At the DFT (r2SCAN) level, AlB2N3 (Cmc21) (at 8 GPa) shows a CBM effective mass of 0.84 m0.